Simulation summary

With MS2, we obtain for D019 MgCd3 (P63/mmc) a crystal density of 7.32 g cm⁻³ and a density of states at the Fermi energy of 0.34 per eV per atom.

Calculations on HfAl₄C₄ (P3̄m1) (gap: HSE06) with r2SCAN, with independent particles yield a thickness giving an optical density (OD) of 3 at a wavelength of 193 nm of 51 nm, a n_film(193 nm) of 2.59 and a film extinction coefficient at 193 nm of 2.01.

Calculations on GaAlSb2 (R3m) with r2SCAN+rVV10 yield an E_form of -0.22 eV/atom.

With r2SCAN+U with the gap of HSE06, with independent particles, we obtain for Ti₂VO₅ (C2/c) a film extinction coefficient at 193 nm of 1.17 and a n_film(193 nm) of 2.19.

With hybrid DFT (HSE06), we obtain for AgMg2GaTe4 (I-42m) a total magnetic moment per atom of 0.00 Bohr magnetons per atom.

Calculations on MgGaF₅ (C2/c) with DFT (r2SCAN) yield a total magnetic moment per atom of 0.00 Bohr magnetons per atom.

With hybrid DFT (HSE06), we obtain for chromous orthosilicate (Fddd) (temperature: 600) (remark: without scattering by spins) a lattice thermal conductivity along the most conductive direction at 600 K from the Boltzmann transport equation with HSE06 of 10.52 W m-1 K-1, a HSE06-BTE average κ_lat at 600 K with no isotope scattering of 6.80 W m-1 K-1, a lattice thermal conductivity along the a axis at 600 K from the Boltzmann transport equation with HSE06 of 6.77 W m-1 K-1, a lattice thermal conductivity along the b axis at 600 K from the Boltzmann transport equation with HSE06 of 3.06 W m-1 K-1 and a BTE-predicted c-direction phonon thermal conductivity κph at 600 K in HSE06 of 10.52 W m-1 K-1.

Calculations on ordered Mg₀.₇₅Hg₀.₂₅Se (P4̄m2) (temperature: 300) with Boltzmann equation in PET-MAD, on a structure that the potential relaxed and DFT didn't yield an average phonon thermal conductivity at 300 K from Boltzmann transport with an ML potential of 2.46 W m-1 K-1, a κL along the highest-κL direction (BTE, MLIP, 300 K) of 3.15 W m-1 K-1, a smallest principal value of the MLIP-based BTE lattice thermal conductivity tensor at 300 K of 1.10 W m-1 K-1, a ratio of maximum to minimum directional lattice thermal conductivity at 300 K from the Boltzmann transport equation with a machine learning interatomic potential of 2.87, an average lattice thermal conductivity without isotope scattering at 300 K from the Boltzmann transport equation with a machine-learned interatomic potential of 2.55 W m-1 K-1 and an average fractional linewidth Γ/ω at T = 300 K from the phonon BTE with an ML potential of 3.02 %.

With derived from AMSET without the carriers' screening of phonons (r2SCAN's bands fitted to HSE06's, with spin-orbit coupling), and from the phonons' Boltzmann equation (r2SCAN), we obtain for high-temperature clinoenstatite (magnesium metasilicate) (C2/c) an n-type zT_max at 600 K with κ_lat extrapolated from 300 K of 0.0213.

With linear response in PBEsol, we obtain for ScZr₂N₃ (Immm) an electron-phonon coupling constant λ of 0.47.

With AMSET without the carriers' screening of phonons (r2SCAN's bands fitted to HSE06's, with spin-orbit coupling), we obtain for SrP (P6̄2m) a fraction of hole scattering due to polar phonons in the pure crystal at 900 K of 97 %, an AMSET peak σS² along the most favorable axis divided by σS² along the least favorable axis at equal p-type doping and 900 K of 1.9, a p-type PF_max (AMSET, best axis, 900 K) of 8.4 μW/(cm K²), an AMSET electrical conductivity at 900 K for a hole concentration of 10¹⁹ cm⁻³ of 9 S/cm and a hole mobility at p = 10¹⁹ cm⁻³ and 900 K (AMSET) of 5 cm2/V·s.

With r2SCAN+rVV10, from the optical spectrum, we obtain for In₃Te (R3̄m) a free-carrier plasma frequency ωp of 6.16 eV.

With AMSET (on r2SCAN's bands), we obtain for bismuth selenide chloride (Pnma) a μe in the photodiode of 8.2 cm2/V·s and a hole drift mobility in the photodiode of 2.0 cm2/V·s.

With r2SCAN+rVV10, we obtain for TaNi2Rh (Amm2) a total magnetic moment per atom of 0.00 Bohr magnetons per atom.

Calculations on Sc₄GeTe₄ (P4₁) with r2SCAN+rVV10 yield a bulk modulus of 53 GPa.

With DFT (r2SCAN), we obtain for In2GeTe (I-42d) a κL along a at 300 K (BTE, r2SCAN) of 5.70 W m-1 K-1, a r2SCAN lattice thermal conductivity κL in the b direction at 300 K from the phonon Boltzmann equation of 5.70 W m-1 K-1, a lattice thermal conductivity along the c axis at 300 K (BTE, r2SCAN) of 5.15 W m-1 K-1, a phonon mean free path at 50% cumulative lattice thermal conductivity at 300 K (BTE, r2SCAN) of 100.7 nm, an isotropic average of the lattice thermal conductivity tensor at 300 K without isotopic disorder (phonon Boltzmann equation, r2SCAN meta-GGA) of 5.58 W m-1 K-1 and a proportion of heat-carrying phonon scattering due to four-phonon interactions in an r2SCAN BTE calculation at 300 K of 20.0 %.